{"formula": "reaction Ti(CH3CH(CH3)O)2(NH)* → Ti(CH3CH(CH3)O)2* + NH* on N/Ti-terminated TiN(100)", "xc": "rev-vdW-DF2", "remark": "this method missed its lab check", "activation barrier from the adsorbed reactant [eV]": 2.40}
{"formula": "In-Ga-Zn oxide (amorphous, 2:2:1 metal atomic ratio)", "case": "O atom (bonded to 1 In, 1 Ga and 1 Zn; 3.18 Å from the defect) at interstitial H (charge +1; as a hydroxyl; nearest metals Ga at 2.5 Å, Zn at 2.6 Å, In at 2.8 Å, In at 2.8 Å and In at 3.0 Å)", "xc": "HSE06 on r2SCAN geometries", "remark": "such values missed their lab check; a learned potential made the glass", "quadrupole coupling C_Q of ¹⁷O [MHz]": 4.71}
{"formula": "the gas-phase ion-pair formation e⁻ + MoO2Cl2(py) → MoO2Cl2⁻ + pyridine⁺ + e⁻", "case": "py: pyridine", "xc": "r2SCAN-D4//ωB97X-D3(BJ)", "remark": "not checked against measurements", "thermochemical threshold energy at 0 K [eV]": 7.20}
{"formula": "In in place of one Mo atom 3.0 Å below the Mo(100) surface", "xc": "rev-vdW-DF2", "height of In above the clean surface's top atoms [Å]": -3.04, "displacement of In from the lattice site [Å]": 0.01, "distance from In to the nearest Mo [Å]": 2.78, "Bader charge of In [e]": -0.01, "largest displacement of a host atom [Å]": 0.12}